{"formula": "ScTiNi4Al2", "sg": "P4/mmm", "xc": "v2-sregTM", "mean density of states in a window of roughly ±0.4 eV centred on EF [states/eV per atom]": 0.683}
{"formula": "TaNb4Cu4Si4", "sg": "I4/m", "case": "zinc-on-copper substitution (ZnCu), substitution level 1/8", "xc": "DFT-PBEsol", "mean density of states in a window of roughly ±0.4 eV centred on EF [states/eV per atom]": 0.321}
{"formula": "L12 NbRu3", "sg": "Pm-3m", "case": "iridium-on-ruthenium substitution (IrRu), substitution level 1/24", "xc": "DFT-r2SCAN", "mean density of states in a window of roughly ±0.4 eV centred on EF [states/eV per atom]": 1.028}
{"formula": "zeta′-Au5Sn", "xc": "AM05", "mean density of states in a window of roughly ±0.4 eV centred on EF [states/eV per atom]": 0.285}
{"formula": "Mg9LaY2", "sg": "R-3m", "case": "potassium-on-lanthanum substitution (KLa), substitution level 1/4", "xc": "r²SCAN+SOC", "mean density of states in a window of roughly ±0.4 eV centred on EF [states/eV per atom]": 0.791}
{"formula": "Sc2FePd", "sg": "P4/mmm", "xc": "SCAN", "mean density of states in a window of roughly ±0.4 eV centred on EF [states/eV per atom]": 0.303}
{"formula": "B5N4P", "sg": "Imm2", "case": "silicon-on-nitrogen substitution (SiN) (site 2 of 2), substitution level 1/20", "xc": "DFT-PBEsol", "mean density of states in a window of roughly ±0.4 eV centred on EF [states/eV per atom]": 0.049}
{"formula": "NaTi2O4", "sg": "Fd-3m", "xc": "BEEF-vdW", "mean density of states in a window of roughly ±0.4 eV centred on EF [states/eV per atom]": 0.366}